First-principles data

Within DFT-PBEsol, Li4InGe (P-6m2, hexagonal) is found to have a density of states within about 0.2 eV of the Fermi level of 0.327 states/eV per atom.
TaNbRu5Rh (Pmm2, orthorhombic) was studied in AM05, where its density of states within about 0.2 eV of the Fermi level equals 1.040 states/eV per atom.
Within DFT-r2SCAN, copper monoxide (P42/mmc, tetragonal) is found to have a density of states within about 0.2 eV of the Fermi level of 0.534 states/eV per atom and a mean Fermi velocity of 3.096 10⁵ m/s.
CoFe (Cmmm, orthorhombic) was studied in DFT-r2SCAN, where its density of states within about 0.2 eV of the Fermi level equals 0.510 states/eV per atom, its mean Fermi velocity equals 5.617 10⁵ m/s, its spin polarisation near the Fermi level equals -48.34 % and its largest spin moment on one atom equals 2.766 μB. In the lab, CoFe (CuZn type, Pm-3m) shows an ordered moment of 3 μB (for Fe, ordered state).
Pt3In3Sn2 (Pmm2, orthorhombic) (ε_biax = -1% in the (100) plane) was studied in DFT-PBE (remark: doubtful), where its density of states within about 0.2 eV of the Fermi level equals 0.397 states/eV per atom.
Li2NbBiSe6 (R-3, rhombohedral) was studied in WC, where its density of states within about 0.2 eV of the Fermi level equals 0.645 states/eV per atom.
B1-MoN (Fm-3m) was studied in DFT-r2SCAN, where its density of states within about 0.2 eV of the Fermi level equals 0.843 states/eV per atom and its mean Fermi velocity equals 6.057 10⁵ m/s.
TiW4Ru5 (P4/mmm, tetragonal) was studied in DFT-r2SCAN, where its density of states within about 0.2 eV of the Fermi level equals 0.814 states/eV per atom.
Within SCAN, ScHfIr4 (F-43m) is found to have a density of states within about 0.2 eV of the Fermi level of 0.610 states/eV per atom.
tungsten triselenide (Cmcm, orthorhombic) was studied in DFT (LDA), where its density of states within about 0.2 eV of the Fermi level equals 0.439 states/eV per atom.
Within DFT-PBE, TaMnP (P4/nmm, tetragonal) is found to have a density of states within about 0.2 eV of the Fermi level of 0.515 states/eV per atom, a spin polarisation near the Fermi level of -2.32 % and a largest spin moment on one atom of 1.626 μB.
C2GeSi (C2/m, monoclinic) was studied in PBE+D3, where its density of states within about 0.2 eV of the Fermi level equals 0.154 states/eV per atom.